Relaxed structures from a DFT study of a Si dangling bond (backed by three C) near the interface of SiO2 on the polar faces of 4H-SiC (model 3)

They can include metastable forms and reference structures, such as a clean host or a free molecule. Learned potentials proposed many of the starting structures, and made any amorphous part.

A reaction's end (C91FH8O62Si119, net moment 1 μB), relaxed in HSE06:
281
Lattice="11.0972 0 0 -0.4268 11.089 0 -0.2774 0.1456 26.3739" pbc="T T T"
C 4.113 4.499 0.613
C 3.271 7.488 0.592
C 8.029 0.794 0.679
C 5.024 1.53 0.709
C 10.125 3.018 0.738
C 7.127 3.768 0.686
C 5.504 9.65 0.686
C 0.034 0.059 0.756
C 1.952 2.187 0.755
C 1.149 5.226 0.754
C 9.291 5.973 0.798
C 6.307 6.714 0.768
C 0.33 8.177 0.799
C 8.509 8.984 0.819
C 2.407 10.416 0.838
Si 3.708 2.755 1.245
Si 9.768 1.27 1.282
Si 6.732 2.032 1.317
Si 0.722 3.502 1.346
Si 8.842 4.248 1.327
Si 5.841 4.986 1.31
Si 2.86 5.745 1.272
Si 5.007 7.945 1.306
Si 4.182 10.889 1.288
Si -0.11 6.461 1.375
Si 8.024 7.209 1.354
Si 2.026 8.662 1.377
Si 10.226 9.451 1.413
Si 7.172 10.187 1.371
Si 1.622 0.549 1.628
C 9.727 1.281 3.204
C 6.724 2.026 3.203
C 3.718 2.766 3.17
C 0.743 3.503 3.236
C 8.85 4.242 3.22
C 5.854 4.984 3.199
C 2.881 5.735 3.183
C 8.013 7.22 3.236
C 5.005 7.945 3.201
C 7.163 10.166 3.243
C 4.165 10.892 3.201
C -0.101 6.463 3.257
C 2.038 8.669 3.263
C 10.175 9.43 3.288
C 1.612 0.548 3.416
Si 6.297 0.303 3.846
Si 8.436 2.514 3.838
Si 5.432 3.26 3.821
Si 2.454 4.006 3.832
Si 7.572 5.479 3.839
Si 4.58 6.219 3.834
Si 6.72 8.435 3.849
Si 3.342 1.053 3.888
Si 0.308 1.798 3.909
Si 10.561 4.74 3.864
Si 1.608 6.947 3.874
Si 9.723 7.7 3.881
Si 3.74 9.172 3.862
Si 0.767 9.89 3.945
Si 8.877 10.658 3.873
C 6.298 0.3 5.737
C 8.435 2.517 5.735
C 5.439 3.261 5.719
C 2.459 4.005 5.736
C 7.575 5.478 5.734
C 4.585 6.219 5.73
C 6.72 8.43 5.74
C 3.329 1.052 5.772
C 0.32 1.793 5.786
C 10.569 4.743 5.757
C 1.611 6.953 5.766
C 9.719 7.699 5.77
C 3.739 9.176 5.755
C 0.763 9.906 5.815
C 8.869 10.654 5.762
Si 6.721 2.028 6.347
Si 5.864 4.987 6.349
Si 1.612 0.558 6.401
Si 9.713 1.292 6.381
Si 3.739 2.781 6.37
Si 0.754 3.518 6.388
Si 8.861 4.247 6.357
Si 2.887 5.723 6.379
Si -0.097 6.468 6.389
Si 8.007 7.202 6.367
Si 5.013 7.938 6.369
Si 2.041 8.672 6.407
Si 10.146 9.421 6.404
Si 7.154 10.154 6.359
Si 4.17 10.897 6.378
C 6.719 2.026 8.229
C 8.869 4.251 8.238
C 5.863 4.987 8.235
C 7.154 10.147 8.239
C 1.608 0.561 8.293
C 9.719 1.29 8.255
C 3.732 2.782 8.252
C 0.757 3.518 8.279
C 2.886 5.724 8.271
C -0.09 6.477 8.279
C 8.014 7.205 8.252
C 5.01 7.933 8.257
C 2.036 8.677 8.294
C 10.152 9.428 8.288
C 4.161 10.893 8.256
Si 8.01 0.787 8.843
Si 7.156 3.762 8.84
Si 10.992 0.066 8.92
Si 4.998 1.538 8.86
Si 2.04 2.289 8.918
Si 10.14 3.014 8.885
Si 4.161 4.495 8.9
Si 1.182 5.243 8.914
Si 9.301 5.975 8.883
Si 6.306 6.71 8.868
Si 3.306 7.441 8.92
Si 0.33 8.199 8.938
Si 8.447 8.93 8.89
Si 5.444 9.659 8.871
Si 2.456 10.404 8.91
C 8.006 0.774 10.705
C 4.983 1.532 10.735
C 7.161 3.759 10.706
C 6.318 6.711 10.748
C -0.111 0.079 10.827
C 2.043 2.298 10.823
C 10.135 3.01 10.773
C 4.162 4.497 10.803
C 1.178 5.246 10.811
C 9.316 5.978 10.771
C 3.296 7.435 10.826
C 8.464 8.934 10.78
C 5.442 9.65 10.753
C 2.449 10.407 10.803
C 0.334 8.213 10.856
Si 6.716 2.014 11.241
Si 7.157 10.149 11.35
Si 1.607 0.568 11.43
Si 9.662 1.299 11.415
Si 0.736 3.524 11.413
Si 8.86 4.252 11.363
Si 5.893 4.982 11.355
Si 8.034 7.205 11.37
Si 5.021 7.918 11.378
Si 4.167 10.888 11.375
Si 3.761 2.779 11.464
Si 2.874 5.706 11.478
Si -0.086 6.48 11.458
Si 2.048 8.698 11.488
Si 10.152 9.453 11.485
C 6.704 1.972 13.029
C 8.855 4.272 13.228
C 5.911 4.981 13.208
C 8.061 7.218 13.237
C 5.03 7.878 13.247
C 7.145 10.127 13.216
C 1.605 0.601 13.312
C 9.605 1.311 13.334
C 0.705 3.531 13.288
C 4.183 10.875 13.255
C 3.799 2.781 13.436
C 2.866 5.679 13.429
C -0.069 6.497 13.382
C 2.08 8.722 13.425
C 10.165 9.482 13.449
Si 6.318 0.319 13.737
Si 0.234 1.808 13.834
Si 6.744 8.388 13.787
Si 3.362 1.023 13.905
Si 8.242 2.606 13.857
Si 5.651 3.242 13.882
Si 10.511 4.764 13.914
Si 7.593 5.502 13.865
Si 4.634 6.137 13.875
Si 9.723 7.724 13.931
Si 2.391 3.916 14.035
Si 1.652 6.998 14.042
Si 3.858 9.155 13.954
Si 8.777 10.672 13.968
Si 0.814 10.005 14.056
C 7.003 3.115 15.233
H 7.602 5.568 15.337
O 6.429 0.465 15.358
O 0.082 1.882 15.444
O 6.716 8.258 15.406
O 3.428 0.839 15.525
O 10.276 4.818 15.542
O 4.797 5.932 15.483
F 9.675 7.681 15.528
O 4.237 9.118 15.582
O 8.465 10.685 15.598
O 2.058 3.63 15.663
O 1.78 7.176 15.679
O 1.02 10.252 15.698
H 7.058 3.333 16.29
Si 7.114 11.068 16.425
Si 1.014 2.652 16.511
Si 5.576 8.72 16.457
Si 2.404 0.17 16.582
Si 10.543 4.887 17.129
Si 4.715 6.039 17.078
Si 1.873 6.769 17.244
O 1.706 1.447 17.315
O 6.33 9.909 17.259
O 7.9 1.157 17.45
O 0.026 3.426 17.527
O 0.62 5.865 17.546
O 3.192 5.906 17.537
O 5.264 7.512 17.48
O 5.51 4.834 17.778
O 2.723 10.543 17.808
O 9.348 5.486 18.044
O 1.823 7.884 18.412
Si 7.603 1.63 18.942
O 7.043 3.144 18.977
Si 5.745 4.083 19.187
Si 9.637 6.289 19.449
O 10.518 7.665 19.433
Si 2.587 10.541 19.421
O 4.486 3.171 19.633
O 6.526 0.662 19.679
Si 0.916 8.238 19.719
O 8.997 1.561 19.761
O 1.163 9.848 19.839
O 3.833 9.623 19.92
O 8.185 6.711 19.994
O 3.073 0.948 20.057
O 6.024 5.206 20.31
O 10.415 5.209 20.388
O 5.869 7.856 20.504
Si 3.858 2.182 20.761
Si 6.785 6.553 20.768
Si 4.779 8.93 21.033
O 1.371 7.643 21.168
Si 6.284 0.59 21.29
Si 9.061 1.665 21.366
O 5.034 1.532 21.668
O 5.592 10.15 21.742
O 2.942 3.058 21.756
O 9.437 3.163 21.78
Si 10.359 4.479 21.823
O 10.124 0.642 22.006
O 7.609 1.229 21.963
O 3.82 8.131 22.046
O 2.784 5.705 22.095
O 7.125 6.374 22.345
Si 2.473 7.284 22.297
O 0.702 4.126 22.433
Si 2.299 4.255 22.622
O 9.633 5.496 22.824
O 8.763 9.631 23.277
Si 8.245 5.986 23.43
Si 9.504 11.06 23.454
O 2.03 7.602 23.862
O -0.126 11.049 24.126
O 2.7 4.194 24.206
O 8.667 7.273 24.289
Si 8.072 8.737 24.432
O 9.02 0.822 24.472
O 7.715 4.94 24.51
O 6.467 8.634 24.54
O 5.256 4.1 24.63
O 7.157 2.44 24.675
O 3.974 9.104 24.697
O 5.953 11.113 24.685
O 4.079 6.397 24.77
Si 3.905 4.816 25.117
Si 3.177 7.728 25.055
Si 7.59 0.998 25.201
Si 6.742 3.877 25.209
Si 5.391 9.679 25.206
Si 0.821 0.405 25.577
O 1.362 1.974 25.729
O 8.558 9.409 25.81
O 1.742 10.562 25.805
H 4.753 1.66 25.985
H 9.883 3.187 26.014
H 0.817 5.364 26.03
H 6.049 6.86 26.048
H 9.045 6.138 26.083
H 0.05 8.333 26.076
